{"compound": "β-tellurium dioxide", "space_group": "Pbca, no. 61", "system": "+0.8% strain applied along the [001] axis", "method": "rev-vdW-DF2", "CBM effective mass [m_0]": 0.51}
{"compound": "tetragonal Rb2GeClBr5", "space_group": "I4mm, no. 107", "system": "under biaxial strain of +2.4% in the (001) plane, other dimensions fixed", "method": "PBEsol+D3", "CBM effective mass [m_0]": 0.49}